AlCu11 (P-62m); r2SCAN; formation energy -0.06 eV per atom